Q: What does WC give for a 2D sheet of SnGeS₂Se₂ (+2% uniaxial strain along the shortest lattice vector)?
A: The conduction band minimum below the vacuum level is 5.70 eV.

Q: What does MACE-MPA-0 (machine-learned potential) give for TaCr3VN5 (Cm)?
A: The atomic volume is 8.9 Å^3/atom.